When the reaction Ir(cod)Cp(g) + 13 (CH3)2NNH2(g) → Ir(s) + 13 CH3NCH2(g) + 13 HCN(g) + 43/2 H2(g) (cod: 1,5-cyclooctadiene) is calculated with ωB97M(2) with measured sublimation enthalpies (remark: the same calculation in ωB97M-V missed its lab check), the enthalpy of reaction at 298 K is 17.41 eV.
When the reaction Ru(C2H5)Cp(CO)2(g) + 2/5 chd(g) → Ru(s) + 14/15 C6H6(g) + 19/10 C2H4(g) + 2 CO(g) (chd: 1,3-cyclohexadiene) is calculated with ωB97M(2) with measured sublimation enthalpies (remark: the same calculation in ωB97M-V missed its lab check), the enthalpy of reaction at 298 K is 1.78 eV.
When the reaction Nb(CH3)3Cl2(g) + 7 SiH4(g) → NbSi2(s) + 3 SiH3CH3(g) + 2 SiH3Cl(g) + 13/2 H2(g) is calculated with ωB97M-V with measured sublimation enthalpies and rev-vdW-DF2's formation energy of the solid (remark: this method missed its lab check), the enthalpy of reaction at 298 K is -4.92 eV.
When the reaction TaCp(CO)4(g) + Si2Cl6(g) + 11/2 H2(g) → TaSi2(s) + 5/2 C2H4(g) + 4 CO(g) + 6 HCl(g) is calculated with ωB97M(2) with measured sublimation enthalpies and rev-vdW-DF2's formation energy of the solid (remark: the same calculation in ωB97M-V missed its lab check), the enthalpy of reaction at 298 K is 5.75 eV.
When the reaction 5 Al(C2H5)3(g) + TiBr4(g) → TiAl(s) + 4 Al(C2H5)2Br(g) + 7/2 C2H4(g) + 7/2 C2H6(g) is calculated with ωB97M-V with measured sublimation enthalpies and rev-vdW-DF2's formation energy of the solid (remark: this method missed its lab check), the enthalpy of reaction at 298 K is -1.48 eV.
When the reaction of MoF6 vapor with 3 equiv of H2 gas yielding solid molybdenum and 6 equiv of HF gas is calculated with CCSD(T) with measured sublimation enthalpies, the enthalpy of reaction at 298 K is -1.06 eV.
When the reaction NiCp(NO)(g) + 2 SiH4(g) → NiSi2(s) + CpH(g) + H2(g) + NH3(g) + H2O(g) is calculated with ωB97M-V with measured sublimation enthalpies and rev-vdW-DF2's formation energy of the solid (remark: this method missed its lab check), the enthalpy of reaction at 298 K is -5.94 eV.
We ran ωB97M-V with measured sublimation enthalpies on the reaction Rh(CH2CHCHCH2)Cp(g) + 5/11 (CH3)3CNH2(g) → Rh(s) + 57/22 CH2CHCHCH2(g) + 5/11 HCN(g) (remark: this method missed its lab check) and found that its enthalpy of reaction at 298 K is 1.29 eV.